First-principles data

With DFT (r2SCAN), we obtain for CdZn2O3 (Cc) (remark: signs depend on the cell's orientation) a piezoelectric coefficient e31 of -0.50 C m⁻², a piezoelectric coefficient e32 of -0.55 C m⁻², a piezoelectric coefficient e33 of 1.11 C m⁻² and a piezoelectric coefficient e35 of 0.04 C m⁻². Calculations on Ba2HoInSe5 (Cmc21) with r²SCAN+rVV10 and r²SCAN (remark: signs depend on the cell's orientation) yield a piezoelectric coefficient e15 of 0.04 C m⁻², a piezoelectric coefficient e24 of 0.12 C m⁻², a piezoelectric coefficient e31 of 0.01 C m⁻², a piezoelectric coefficient e32 of 0.26 C m⁻² and a piezoelectric coefficient e33 of 0.07 C m⁻². With DFT (r2SCAN), we obtain for Zn3SeS2 (Cc) (remark: signs depend on the cell's orientation) a piezoelectric coefficient e31 of 0.05 C m⁻², a piezoelectric coefficient e32 of 0.05 C m⁻², a piezoelectric coefficient e33 of -0.09 C m⁻² and a piezoelectric coefficient e35 of 0.00 C m⁻².